DFT results

1. GaLuH4F2 (I4/mmm, tetragonal): SevenNet-l3i5 (machine-learned potential) ΔE_f -1.19 eV/atom
2. FeBi2ScO6 (R-3, rhombohedral): r²SCAN ΔE_f -1.97 eV/atom
3. FeNa6S4 (P63mc, hexagonal): r²SCAN ΔE_f -1.15 eV/atom
4. ZnSnS2 (P3m1, trigonal): HSE06+D3(BJ) ΔE_f -0.61 eV/atom
5. orpiment (As2S3): r2SCAN+D3(BJ) ΔE_f -0.23 eV/atom [observed: formation enthalpy = -22.156 kcal/mol, or -0.19216 eV/atom (orpiment, 298 K)]
6. ordered Zr0.5Ti0.5Te3 (P-1, triclinic): LDA (remark: doubtful: it includes the strain energy of another functional's geometry) ΔE_f -0.61 eV/atom
7. BaKP (F-43m, cubic): PBEsol ΔE_f -0.69 eV/atom
8. Al2Pt2LaMg (P-3m1, trigonal): LAK (remark: doubtful: it includes the strain energy of another functional's geometry) ΔE_f -1.07 eV/atom
9. Ga4CdP4Se (Cm, monoclinic): r²SCAN ΔE_f -0.52 eV/atom
10. Al2GaSb3 (P3m1, trigonal): r²SCAN ΔE_f -0.25 eV/atom
11. CuKPb2S2F2 (P-4m2, tetragonal): r²SCAN ΔE_f -1.14 eV/atom
12. AgFe2S4 (Fd-3m, cubic): r²SCAN (remark: not the ground state) ΔE_f -0.32 eV/atom
13. Cd3ZnS3Te (P3m1): PET-OMAD-S (machine-learned potential) ΔE_f -0.54 eV/atom
14. GeMgSe2 (Cmc21, orthorhombic): PET-OMat-S (machine-learned potential) ΔE_f -0.66 eV/atom
15. Ru3WHf2Si3 (Amm2, orthorhombic): PET-OMat-S (machine-learned potential) ΔE_f -0.70 eV/atom
16. SnCu2Zn3O6 (P31m): HSE06 ΔE_f -1.14 eV/atom